Computed values

## Cd3Al2Se6 (No. 146)
DFT-HSE06 results
calculated density: 4.675 g/cc
average nearest-neighbor distance: 2.464 Å
length of lattice vector a: 7.290 Å
cell length c: 20.03 Å
Cd-site bond length averaged over the 4 nearest neighbours: 2.648 Å

## HfNbSnS6 (P-31m)
r²SCAN+D3(BJ) results
calculated density: 4.994 g/cc
average nearest-neighbor distance: 2.522 Å
length of lattice vector a: 6.155 Å
cell length c: 11.81 Å

## Ta3MoN2 (No. 164), P-3m1-type order, 25% pairs of dissimilar atoms
DFT-r2SCAN results
calculated density: 14.10 g/cc
average nearest-neighbor distance: 2.155 Å
length of lattice vector a: 3.070 Å
cell length c: 19.25 Å

## HfTe2 (No. 164)
DFT-PBEsol results
calculated density: 8.388 g/cc
average nearest-neighbor distance: 2.860 Å
length of lattice vector a: 3.871 Å
cell length c: 6.614 Å
Hf-site bond length averaged over the 6 nearest neighbours: 2.860 Å
experiment: a = 3.949, c = 6.651 Å (octahedral coordination)

## Fe4CoPd3B4 (No. 38)
DFT-r2SCAN results
calculated density: 8.694 g/cc
average nearest-neighbor distance: 2.125 Å
length of lattice vector a: 7.475 Å
b: 4.431 Å
cell length c: 7.436 Å
Pd-site bond length averaged over the 15 nearest neighbours: 2.610 Å

## ordered Ta0.5Nb0.5Co2 (No. 216)
DFT-r2SCAN results
calculated density: 11.41 g/cc
average nearest-neighbor distance: 2.490 Å
length of lattice vector a: 6.669 Å
Ta-site bond length averaged over the 16 nearest neighbours: 2.795 Å

## Mg2Sc2S3Te2 (No. 164)
HSE06+D3 results
calculated density: 3.465 g/cc
average nearest-neighbor distance: 2.549 Å
length of lattice vector a: 4.013 Å
cell length c: 16.84 Å
average distance from the Sc site to the atoms in its nearest-neighbour shell: 2.347 Å

## AgSn2Sb (No. 10), P2/m-type order, 67% pairs of dissimilar atoms
DFT-r2SCAN results
calculated density: 7.310 g/cc
average nearest-neighbor distance: 2.973 Å